Calculated properties

1. the gas-phase ligand exchange HfF4 + SiH(CH3)3 → HfHF3 + SiF(CH3)3: PW6B95-D3(BJ)//ωB97X-D3(BJ) (remark: not checked against measurements) H(products) − H(reactants) at 298 K 60.4 kJ/mol
2. Ta(CH<sub>3</sub>)<sub>3</sub>Cl<sub>2</sub> + CH<sub>3</sub>C(O)OH → Ta(CH<sub>3</sub>C(O)O)(CH<sub>3</sub>)<sub>3</sub>Cl + HCl (protonolysis, gas phase): ωB97M-V//ωB97X-D3(BJ) (remark: this method missed its lab check on transition metals' reaction enthalpies) H(products) − H(reactants) at 298 K 2.2 kJ/mol, ΔG<sub>r</sub> at 1 bar and 100 °C 15.3 kJ/mol, ΔG<sub>r</sub> at 1 bar and 200 °C 18.1 kJ/mol, ΔG<sub>r</sub> at 1 bar and 300 °C 20.6 kJ/mol, ΔG<sub>r</sub> at 1 bar and 400 °C 22.9 kJ/mol
3. gas-phase protolysis WH2Cp2 + CH3C(O)OH → WH(CH3C(O)O)Cp2 + H2: PBE0-D3(BJ)//ωB97X-D3(BJ) (remark: the same calculation in ωB97M-V missed its lab check on transition metals' reaction enthalpies) H(products) − H(reactants) at 298 K -6.0 kJ/mol
4. MoO<sub>2</sub>Cl<sub>2</sub> + N<sub>2</sub>H<sub>4</sub> → MoO(NH<sub>2</sub>NH)(OH)Cl<sub>2</sub> (addition, gas phase): PW6B95-D3(BJ)//ωB97X-D3(BJ) (remark: not checked against measurements) H(products) − H(reactants) at 298 K -45.1 kJ/mol
5. gas-phase protolysis Ni(CH2CHCH2)Cp + CH3C(O)OH → Ni(CH3C(O)O)Cp + CH3CHCH2: r2SCAN-D4//ωB97X-D3(BJ) (remark: the same calculation in ωB97M-V missed its lab check on transition metals' reaction enthalpies) H(products) − H(reactants) at 298 K -8.5 kJ/mol
6. the gas-phase abstraction SiH2I2 + SiCl3 → SiH2I + SiCl3I: CCSD(T)//ωB97X-D3(BJ) H(products) − H(reactants) at 298 K -3.2 kJ/mol
7. homogeneous gas-phase protolytic reaction between WO<sub>2</sub>ClI and HI producing WO<sub>2</sub>I<sub>2</sub> and HCl: ωB97M-V//ωB97X-D3(BJ) (remark: this method missed its lab check on transition metals' reaction enthalpies) H(products) − H(reactants) at 298 K 6.9 kJ/mol, ΔG<sub>r</sub> at 1 bar and 100 °C 10.3 kJ/mol, ΔG<sub>r</sub> at 1 bar and 200 °C 11.4 kJ/mol, ΔG<sub>r</sub> at 1 bar and 300 °C 12.4 kJ/mol, ΔG<sub>r</sub> at 1 bar and 400 °C 13.6 kJ/mol
8. gas-phase protolysis Pt(CH3)2(NH2)Cp + NH3 → Pt(CH3)(NH2)2Cp + CH4: PW6B95-D3(BJ)//ωB97X-D3(BJ) (remark: the same calculation in ωB97M-V missed its lab check on transition metals' reaction enthalpies) H(products) − H(reactants) at 298 K 26.9 kJ/mol
9. homogeneous gas-phase protolytic reaction between GeH<sub>4</sub> and H<sub>2</sub>O<sub>2</sub> producing GeH<sub>3</sub>OOH and H<sub>2</sub>: r2SCAN-D4//ωB97X-D3(BJ) H(products) − H(reactants) at 298 K -18.2 kJ/mol
10. homogeneous gas-phase protolytic reaction between RhF<sub>6</sub> and HCl producing RhClF<sub>5</sub> and HF: r2SCAN-D4//ωB97X-D3(BJ) (remark: the same calculation in ωB97M-V missed its lab check on transition metals' reaction enthalpies) H(products) − H(reactants) at 298 K -26.7 kJ/mol
11. the gas-phase ligand exchange TiH3I + AlH3 → TiH4 + AlH2I: PW6B95-D3(BJ)//ωB97X-D3(BJ) (remark: not checked against measurements) H(products) − H(reactants) at 298 K 48.0 kJ/mol
12. ligand-exchange pathway from MoH<sub>2</sub>Cl<sub>3</sub> + BH<sub>3</sub> to MoH<sub>3</sub>Cl<sub>2</sub> + BH<sub>2</sub>Cl in the gas phase: PBE0-D3(BJ)//ωB97X-D3(BJ) (remark: not checked against measurements) H(products) − H(reactants) at 298 K 0.5 kJ/mol
13. homogeneous gas-phase protolytic reaction between Hf(CH<sub>3</sub>O)(NH<sub>2</sub>)<sub>3</sub> and NH<sub>3</sub> producing Hf(NH<sub>2</sub>)<sub>4</sub> and CH<sub>3</sub>OH: r2SCAN-D4//ωB97X-D3(BJ) (remark: the same calculation in ωB97M-V missed its lab check on transition metals' reaction enthalpies) H(products) − H(reactants) at 298 K 78.9 kJ/mol
14. protonolysis reaction TaI5 + (CH3)2NNH2 → Ta(CH3N(CH3)NH)I4 + HI in the gas phase: r2SCAN-D4//ωB97X-D3(BJ) (remark: the same calculation in ωB97M-V missed its lab check on transition metals' reaction enthalpies) H(products) − H(reactants) at 298 K -33.4 kJ/mol
15. homogeneous gas-phase protolytic reaction between NiCl<sub>2</sub> and HI producing NiClI and HCl: CCSD(T)//ωB97X-D3(BJ) (remark: the same calculation in ωB97M-V missed its lab check on transition metals' reaction enthalpies) H(products) − H(reactants) at 298 K -18.5 kJ/mol
16. gas-phase reaction Ti(N(CH3)2)4 + Si(NH2)4 → Ti(N(CH3)2)3(NH2) + Si(NH2)3(N(CH3)2), second reactant: a molecular model of an amino group; surface modeled: silicon nitride: PW6B95-D3(BJ)//ωB97X-D3(BJ) (remark: not checked against measurements) H(products) − H(reactants) at 298 K 15.1 kJ/mol
17. gas-phase abstraction Cu(P(CH3)3)Cp + OH → Cu(P(CH2)(CH3)2)Cp + H2O: PBE0-D3(BJ)//ωB97X-D3(BJ) (remark: the same calculation in ωB97M-V missed its lab check on transition metals' reaction enthalpies) H(products) − H(reactants) at 298 K -73.4 kJ/mol
18. the gas-phase protolysis Ni(CH2CHCH2)2 + HI → Ni(CH2CHCH2)I + CH3CHCH2: PW6B95-D3(BJ)//ωB97X-D3(BJ) (remark: the same calculation in ωB97M-V missed its lab check on transition metals' reaction enthalpies) H(products) − H(reactants) at 298 K -47.4 kJ/mol
19. gas-phase reaction Al(N(CH<sub>3</sub>)<sub>2</sub>)3 + PH<sub>3</sub> → Al(N(CH<sub>3</sub>)<sub>2</sub>)2(PH<sub>2</sub>) + HN(CH<sub>3</sub>)<sub>2</sub>: PW6B95-D3(BJ)//ωB97X-D3(BJ) H(products) − H(reactants) at 298 K 34.6 kJ/mol
20. the gas-phase ligand exchange Ti(CH3)Cl3 + Zn(C2H5)2 → Ti(C2H5)(CH3)Cl2 + Zn(C2H5)Cl: ωB97M-V//ωB97X-D3(BJ) (remark: not checked against measurements) H(products) − H(reactants) at 298 K -0.2 kJ/mol, ΔG<sub>r</sub> at 1 bar and 100 °C -4.1 kJ/mol, ΔG<sub>r</sub> at 1 bar and 200 °C -5.0 kJ/mol, ΔG<sub>r</sub> at 1 bar and 300 °C -5.9 kJ/mol, ΔG<sub>r</sub> at 1 bar and 400 °C -6.8 kJ/mol
21. ligand-exchange pathway from CoCl<sub>2</sub> + SiH<sub>2</sub>Cl<sub>2</sub> to CoHCl + SiHCl<sub>3</sub> in the gas phase: ωB97M-V//ωB97X-D3(BJ) (remark: not checked against measurements) H(products) − H(reactants) at 298 K 61.1 kJ/mol, ΔG<sub>r</sub> at 1 bar and 100 °C 60.5 kJ/mol, ΔG<sub>r</sub> at 1 bar and 200 °C 59.5 kJ/mol, ΔG<sub>r</sub> at 1 bar and 300 °C 58.4 kJ/mol, ΔG<sub>r</sub> at 1 bar and 400 °C 57.1 kJ/mol